trigonal Hf<sub>3</sub>Zr<sub>2</sub>S<sub>3</sub>Se<sub>7</sub> (P3m1)
functional: MACE-MPA-0+D3(BJ) (machine-learned potential)
wavenumber of the lowest-lying optical phonon at the Brillouin zone centre (negative if imaginary): 12.16 cm-1

rhombohedral ordered Cd<sub>0.5</sub>Zn<sub>0.5</sub>O (R3m), biaxial ε<sub>∥</sub> = +0.5%, (11-20) plane
functional: PBE+D4
wavenumber of the lowest-lying optical phonon at the Brillouin zone centre (negative if imaginary): 55.74 cm-1

orthorhombic TiW (Cmmm), uniaxial strain ∥ [010]: +1.5%
functional: PET-MAD-S 1.6 (machine-learned potential)
wavenumber of the lowest-lying optical phonon at the Brillouin zone centre (negative if imaginary): 145.9 cm-1

GdGaGe (P-6m2)
functional: MACE-MPA-0 (machine-learned potential)
wavenumber of the lowest-lying optical phonon at the Brillouin zone centre (negative if imaginary): -71.36 cm-1

SnSb<sub>2</sub>Te<sub>4</sub>, 2D sheet, +1.2% in-plane biaxial strain
functional: PET-OMAD-S (machine-learned potential)
wavenumber of the lowest-lying optical phonon at the Brillouin zone centre (negative if imaginary): 30.56 cm-1

rhombohedral ordered Sr<sub>0.5</sub>Ca<sub>0.5</sub>F<sub>2</sub> (R-3m)
functional: GGA-PBE
wavenumber of the lowest-lying optical phonon at the Brillouin zone centre (negative if imaginary): 116.4 cm-1

trigonal ordered Ge<sub>0.25</sub>Si<sub>0.75</sub> (P3m1)
functional: PET-OMAD-S (machine-learned potential)
wavenumber of the lowest-lying optical phonon at the Brillouin zone centre (negative if imaginary): 76.90 cm-1

tetragonal ordered Hf<sub>0.5</sub>Ti<sub>0.5</sub>S<sub>2</sub> (P-4m2)
functional: MACE-MPA-0 (machine-learned potential)
wavenumber of the lowest-lying optical phonon at the Brillouin zone centre (negative if imaginary): 25.71 cm-1